Calculated properties

Q: What does r2SCAN give for interstitial H in a non-crystalline In-Ga-Zn mixed oxide (In:Ga:Zn = 4:2:3 by moles of metal) (q = -1, H–In = 1.87 and 1.93 Å, nearest O at 2.35 Å from H) (remark: a learned potential made the glass; this method's wavenumbers just missed their lab check)?
A: The highest-frequency H vibrational mode (harmonic) is 1559 cm-1 and the Q$_{B}$(H) is -0.45 e.

Q: What does r2SCAN give for H interstitial in amorphous In-Zn-O (In:Zn = 1:3) (q = -1, H–Zn = 1.64 and 1.68 Å, nearest O at 2.48 Å from H) (remark: a learned potential made the glass; this method's wavenumbers just missed their lab check)?
A: The highest-frequency H vibrational mode (harmonic) is 1614 cm-1 and the Q$_{B}$(H) is -0.41 e.

Q: What does r2SCAN give for one H substituting for O in amorphous In-Ga-Zn oxide (In:Ga:Zn = 2:1:1) (In–H configuration (1.74 Å), 2.55 Å between H and the closest O, charge state q = -1) (remark: a learned potential made the glass; this method's wavenumbers just missed their lab check)?
A: The highest-frequency H vibrational mode (harmonic) is 1722 cm-1 and the Q$_{B}$(H) is -0.36 e.

Q: What does r2SCAN give for an H at an O vacancy site in amorphous In Zn oxide with In and Zn in the atomic ratio 1:5 (charge state -1, H–Zn bond lengths 1.69, 1.86 and 2.01 Å, nearest H–O distance 2.72 Å) (remark: a learned potential made the glass; this method's wavenumbers just missed their lab check)?
A: The highest-frequency H vibrational mode (harmonic) is 1288 cm-1 and the Q$_{B}$(H) is -0.46 e.

Task: estimate the r2SCAN result for an O vacancy holding one H in amorphous In-Ga-Zn oxide (In:Ga:Zn = 1:2:1) (charge +1, with H bonded to Ga at 1.60 Å, and 2.73 Å from the nearest O) (remark: a learned potential made the glass; this method's wavenumbers just missed their lab check).
Answer: highest-frequency H vibrational mode (harmonic) 1734 cm-1 and Q$_{B}$(H) -0.45 e

Q: What does r2SCAN give for interstitial H in a non-crystalline In-Ga-Zn mixed oxide (In:Ga:Zn = 2:3:1 by moles of metal) (H attached to both Ga (1.59 Å) and In (2.16 Å), 2.45 Å from the closest O, charge state q = -1) (remark: a learned potential made the glass; this method's wavenumbers just missed their lab check)?
A: The highest-frequency H vibrational mode (harmonic) is 1819 cm-1 and the Q$_{B}$(H) is -0.44 e.

Task: estimate the r2SCAN result for interstitial H in a-InGaZnO$_{4}$ cooled at a rate of 3 K ps⁻¹ (H attached to both Ga (1.59 Å) and Zn (1.76 Å), 2.46 Å from the closest O, charge state q = -1) (remark: a learned potential made the glass; this method's wavenumbers just missed their lab check).
Answer: highest-frequency H vibrational mode (harmonic) 1858 cm-1 and Q$_{B}$(H) -0.43 e

Task: estimate the r2SCAN result for one H substituting for O in amorphous In-Ga-Zn oxide (In:Ga:Zn = 3:1:1) (q = +1, H–In = 1.82 and 1.99 Å, nearest O at 2.48 Å from H) (remark: a learned potential made the glass; this method's wavenumbers just missed their lab check).
Answer: highest-frequency H vibrational mode (harmonic) 1595 cm-1 and Q$_{B}$(H) -0.43 e

Task: estimate the r2SCAN result for interstitial H in a non-crystalline In-Ga-Zn mixed oxide (In:Ga:Zn = 3:2:1 by moles of metal) (q = -1, H–In = 1.85 and 1.87 Å, nearest O at 2.34 Å from H) (remark: a learned potential made the glass; this method's wavenumbers just missed their lab check).
Answer: highest-frequency H vibrational mode (harmonic) 1643 cm-1 and Q$_{B}$(H) -0.43 e

Q: What does r2SCAN give for interstitial H in amorphous In-Ga-Sn oxide (In:Ga:Sn = 4:1:1) (charge -1, with H bonded to Ga at 1.76 Å, In at 1.87 Å, In at 2.28 Å, and 2.34 Å from the nearest O) (remark: a learned potential made the glass; this method's wavenumbers just missed their lab check)?
A: The highest-frequency H vibrational mode (harmonic) is 1717 cm-1 and the Q$_{B}$(H) is -0.49 e.

Q: What does r2SCAN give for one H substituting for O in amorphous In-Ga-Zn oxide (In:Ga:Zn = 2:1:2) (q = -1, H bound to Zn (1.60 Å), In (2.31 Å) and In (2.32 Å), with its nearest O at 2.73 Å) (remark: a learned potential made the glass; this method's wavenumbers just missed their lab check)?
A: The highest-frequency H vibrational mode (harmonic) is 1560 cm-1 and the Q$_{B}$(H) is -0.47 e.

Task: estimate the r2SCAN result for interstitial H in amorphous Ga-Zn oxide (Ga:Zn = 1:1) (charge -1, with H bonded to Zn at 1.74 Å, Zn at 1.79 Å, and 2.54 Å from the nearest O) (remark: a learned potential made the glass; this method's wavenumbers just missed their lab check).
Answer: highest-frequency H vibrational mode (harmonic) 1286 cm-1 and Q$_{B}$(H) -0.47 e

Task: estimate the r2SCAN result for an H at an O vacancy site in amorphous In Hf oxide with In and Hf in the atomic ratio 5:1 (q = -1, H–In = 1.82 and 2.38 Å, nearest O at 2.39 Å from H) (remark: a learned potential made the glass; this method's wavenumbers just missed their lab check).
Answer: highest-frequency H vibrational mode (harmonic) 1386 cm-1 and Q$_{B}$(H) -0.45 e

Q: What does r2SCAN give for H interstitial in amorphous In-Zn-O (In:Zn = 1:2) (q = -1, H–Zn = 1.63 and 1.71 Å, nearest O at 2.50 Å from H) (remark: a learned potential made the glass; this method's wavenumbers just missed their lab check)?
A: The highest-frequency H vibrational mode (harmonic) is 1501 cm-1 and the Q$_{B}$(H) is -0.41 e.

Q: What does r2SCAN give for interstitial H in a non-crystalline In-Ga-Zn mixed oxide (In:Ga:Zn = 3:1:2 by moles of metal) (H attached to both Zn (1.68 Å) and In (1.92 Å), 2.49 Å from the closest O, charge state q = -1) (remark: a learned potential made the glass; this method's wavenumbers just missed their lab check)?
A: The highest-frequency H vibrational mode (harmonic) is 1620 cm-1 and the Q$_{B}$(H) is -0.48 e.

Q: What does r2SCAN give for an O vacancy holding one H in amorphous In-Ga-Zn oxide (In:Ga:Zn = 1:1:2) (charge -1, with H bonded to Ga at 1.55 Å, In at 2.09 Å, and 2.81 Å from the nearest O) (remark: a learned potential made the glass; this method's wavenumbers just missed their lab check)?
A: The highest-frequency H vibrational mode (harmonic) is 1964 cm-1 and the Q$_{B}$(H) is -0.42 e.